(0 1 0) CaNi2In2 surface [No. 12], 8.0 Å thick film by PBEsol => workfunction 3.84 eV
PtCu4 [I4/mmm], (101) surface, 10.8 Å film by r2SCAN => workfunction 4.74 eV